Cr₃CP in Cmcm, orthorhombic; r²SCAN; density: 5.86 g/cm³; energy above competing phases: 9 meV/atom; cohesive energy: 4.53 eV/atom; states at Fermi level: 0.23 per eV per atom
Ti3Cu3Sb4 in P4/mmm; r²SCAN+rVV10; density: 7.40 g/cm³; energy above competing phases: 304 meV/atom; cohesive energy: 3.90 eV/atom; states at Fermi level: 0.59 per eV per atom
GaRuO₃ in C2/m, monoclinic; r²SCAN; density: 6.61 g/cm³; energy above competing phases: 126 meV/atom; cohesive energy: 4.99 eV/atom
Fe₃Zn₃As₄ in P-6m2, hexagonal; r²SCAN+rVV10; density: 6.48 g/cm³; energy above competing phases: 75 meV/atom; cohesive energy: 3.29 eV/atom; states at Fermi level: 0.27 per eV per atom
Sr₂TeO₅ in Pnnm, orthorhombic; r²SCAN; density: 4.57 g/cm³; cohesive energy: 4.66 eV/atom
Cu₅C₂S in P6₃mc, hexagonal; r²SCAN; density: 6.46 g/cm³; energy above competing phases: 282 meV/atom; cohesive energy: 4.51 eV/atom; states at Fermi level: 0.24 per eV per atom
MnCo₃Ga₄ in P4/mmm, tetragonal; r²SCAN; density: 8.70 g/cm³; energy above competing phases: 39 meV/atom; cohesive energy: 3.78 eV/atom; states at Fermi level: 0.36 per eV per atom
BiInO₄ in P2/c, monoclinic; r²SCAN; density: 8.22 g/cm³; cohesive energy: 3.97 eV/atom
MgNi₂Al in Fm-3m, cubic; GGA-PBEsol; density: 5.60 g/cm³; energy above competing phases: 43 meV/atom; states at Fermi level: 0.53 per eV per atom
HfTi₂O₆ in R-3m, rhombohedral; r²SCAN; density: 5.33 g/cm³; energy above competing phases: 270 meV/atom; cohesive energy: 6.86 eV/atom
Hf₄S₅ in P6₃/mmc, hexagonal; r²SCAN+rVV10; density: 8.76 g/cm³; energy above competing phases: 113 meV/atom; cohesive energy: 6.34 eV/atom; states at Fermi level: 0.52 per eV per atom
MoCo₂Pt in I-4m2, tetragonal; r²SCAN; density: 13.01 g/cm³; energy above competing phases: 116 meV/atom; cohesive energy: 5.25 eV/atom; states at Fermi level: 0.52 per eV per atom
Ti₆Fe₄GeC₆As in Pmm2, orthorhombic; r²SCAN; density: 6.05 g/cm³; energy above competing phases: 92 meV/atom; cohesive energy: 6.10 eV/atom; states at Fermi level: 0.26 per eV per atom
Ba2HfNbTe6 in P21/c; r²SCAN; density: 6.55 g/cm³; energy above competing phases: 76 meV/atom; cohesive energy: 4.28 eV/atom; states at Fermi level: 0.18 per eV per atom
AgFe₅O₈ in P4₃32, cubic; r²SCAN+U; density: 5.51 g/cm³; energy above competing phases: 64 meV/atom
Sc₂NbO₅ in C2/m, monoclinic; r²SCAN; density: 4.39 g/cm³; energy above competing phases: 89 meV/atom; cohesive energy: 6.98 eV/atom
HfFe₃Ag₂As₄ in P4/nmm, tetragonal; r²SCAN+rVV10; density: 8.89 g/cm³; energy above competing phases: 104 meV/atom; cohesive energy: 4.22 eV/atom; states at Fermi level: 0.37 per eV per atom
TlFeO(CO₃) in P2₁/c, monoclinic; r²SCAN+U; density: 5.92 g/cm³; energy above competing phases: 37 meV/atom
GdY3COCl4 in P3m1; r²SCAN; density: 4.24 g/cm³; energy above competing phases: 51 meV/atom; cohesive energy: 5.46 eV/atom
CsSr₄YAs₄ in P2₁/c, monoclinic; r²SCAN; density: 4.04 g/cm³; energy above competing phases: 110 meV/atom; cohesive energy: 3.57 eV/atom
NdMn₂Ge₂ in I4/mmm, tetragonal; r²SCAN; density: 6.98 g/cm³; energy above competing phases: -121 meV/atom; states at Fermi level: 0.45 per eV per atom
Ga(CO3)F in P21/c; r²SCAN; density: 3.44 g/cm³; energy above competing phases: 2 meV/atom; cohesive energy: 5.21 eV/atom
YCu₂Si in Pmmn, orthorhombic; r²SCAN; density: 6.02 g/cm³; energy above competing phases: 20 meV/atom; cohesive energy: 4.68 eV/atom; states at Fermi level: 0.34 per eV per atom
CuCoO(AsO₄) in C2/m, monoclinic; r²SCAN+U+rVV10; density: 4.75 g/cm³; energy above competing phases: 95 meV/atom